Simulation summary

unsupported 12-cation-layer ZrO₂ (110) slab cleaved from the cubic Fm-3m phase, adsorbate-free, no symmetry breaking allowed / r2SCAN+rVV10 (remark: not checked against measurements; keeps its phase only while its symmetry is held) / eff. coordination no., cation layer 1 from the surface, avg. of both faces 5.7 / eff. coordination no., cation layer 2 from the surface, avg. of both faces 7.5 / eff. coordination no., cation layer 3 from the surface, avg. of both faces 7.9 / eff. coordination no., cation layer 4 from the surface, avg. of both faces 8.0 / eff. coordination no., cation layer 5 from the surface, avg. of both faces 8.0 / eff. coordination no., cation layer 6 from the surface, avg. of both faces 8.0
t-HfO₂ (110) slab in vacuum (P42/nmc, 6 cation layers), H₂O adsorbed on both surfaces at 2 per 26 Å² each, indexed to lattice parameters 3.6, 3.6 and 5.2 Å / r2SCAN+rVV10 (remark: not checked against measurements; it may have no barrier to the lower form; only metastable) / eff. coordination no., cation layer 1 from the surface, avg. of both faces 7.7 / eff. coordination no., cation layer 2 from the surface, avg. of both faces 6.3 / eff. coordination no., cation layer 3 from the surface, avg. of both faces 6.9